Calculated properties

* pristine Al(111) surface, reaction CCTBA → CO* + C11H10Co2O5* (dissociative adsorption), surface supercell of 1.10 nm²: r²SCAN+rVV10 zero-point correction to the transition-state energy (relative to the separated reactants) -0.07 eV, zero-point correction to the reaction energy (from the separated reactants to the product) -0.06 eV
* a-SiC:H with 42 at.% H (modeled as Si$_{40}$C$_{44}$H$_{60}$), reaction Si-Si + H2S → Si-SH + H-Si of one molecule with one Si-Si bond, at one 2.21 Å bond picked for a low transition state, with the attacked Si bonded to 1 H, 2 C and 1 Si, and the leaving Si to 3 C and 1 Si at angles of 88°, 100° and 115° to the bond: r²SCAN+rVV10 (remark: the glass is a bond-switching model; other bonds change too; the attacked bond doesn't fully break) zero-point correction to the transition-state energy (relative to the free gas and the empty glass) 0.00 eV, zero-point correction to the reaction energy (from the free gas and the empty glass) 0.11 eV
* amorphous InGaZnO4, reaction In-O + NH3 → In-NH2 + H-O of one molecule with one In-O bond, at one 2.09 Å bond picked for a low transition state, with the attacked In bonded to 5 O, and the leaving O to 1 Zn and 2 In at angles of 93° and 132° to the bond: r²SCAN+rVV10 (remark: a learned potential made the glass; other bonds change too; rough, as the saddle's unstable mode wasn't resolved; includes a lasting rearrangement of the glass; a higher saddle may lie on the way) zero-point correction to the transition-state energy (relative to the free gas and the empty glass) 0.04 eV
* SiOCN (amorphous, 11 at% H, model formula Si$_{40}$O$_{40}$N$_{18}$C$_{10}$H$_{14}$), reaction Si-O + H2S → Si-SH + H-O of one molecule with one Si-O bond, attack on one representative Si center with 2 O, 1 N and 1 C neighbors, breaking its 1.66 Å bond to the O that bridges 2 Si at 120°: r²SCAN+rVV10 (remark: the glass is a bond-switching model; rough, as the saddle's unstable mode wasn't resolved; the attacked bond doesn't fully break) zero-point correction to the transition-state energy (relative to the free gas and the empty glass) 0.09 eV
* amorphous SiBCN with 8% H (modelled as Si28B24N54C8H10), reaction Si-C + CH3OH → Si-OCH3 + H-C of one molecule with one Si-C bond, at one 1.82 Å bond picked for a low transition state, with the attacked Si bonded to 3 N and 1 C, and the leaving C to 1 B and 2 Si at angles of 106° and 133° to the bond: r²SCAN+rVV10 (remark: the glass is a bond-switching model; other bonds change too; this glass's gap and easiest reactions may be those of defects; the attacked bond doesn't fully break; counted from a lower form of the glass) zero-point correction to the transition-state energy (relative to the free gas and the empty glass) -0.08 eV, zero-point correction to the reaction energy (from the free gas and the empty glass) 0.03 eV
* vitreous GeSe$_{2}$, reaction Se-Se + HBr → Se-Br + H-Se of one molecule with one Se-Se bond, at one typical 2.34 Å bond, attacked Se bonded to 1 Se and 1 Ge, leaving Se bonded to 1 Se and 1 Ge at 102° to the bond: r²SCAN+rVV10 (remark: a learned potential made the glass; the highest of 2 saddles; the attacked bond doesn't fully break) zero-point correction to the transition-state energy (relative to the free gas and the empty glass) 0.02 eV
* bare Si$_{0.5}$Ge$_{0.5}$(100) surface, buckled-dimer p(2×2) phase, etch step COF2(g) → COF (on 1 Ge and 1 Si) + F (on 1 Si) (COF2 breaking its C-F bond), in-plane cell area of 1.22 nm²: r²SCAN+rVV10 (remark: one random arrangement of the alloy; the saddle covers only a later part of the step) zero-point correction to the transition-state energy (relative to the separated reactants) -0.01 eV
* Si(111) whose top-layer Si atoms each carry one F, etch step F2(g) → F (on a further Si) + F (on its neighbour Si and a further Si), with the surface's Si-Si parted (the first reaction of F2 near the Si-Si back bond of (*Si)3SiF), cell area 1.15 nm²: r²SCAN+rVV10 (remark: a structure isn't fully relaxed) zero-point correction to the transition-state energy (relative to the separated reactants) 0.00 eV, zero-point correction to the adsorption energy before reaction 0.02 eV, zero-point correction to the reaction energy (from the separated reactants to the product) 0.06 eV